Within r2SCAN molecular dynamics, the recoil ejection of HfF from the surface of rearranged form of bare monoclinic HfO2(001), then modified (O replaced by 2 F: 8.5 per nm²) (kick along the outward normal to the group HfF as a whole, which has 1 Hf-O and 5 Hf-F bonds to the surface and whose Hf lies 1.57 Å below the highest atom, 1.06 nm² cell at 0 K, one trajectory after a recoil of 6.349 eV, the departing fragment being the kicked atoms with any ligands that hung on them, less any that have broken away) (remark: may be off, as the trajectory didn't conserve energy well) is found to have a kinetic energy of the departing fragment along the surface normal at t = 310.56 fs of 0.37 eV and a kinetic energy of the departing fragment along the surface normal at t = 391.56 fs of 0.36 eV.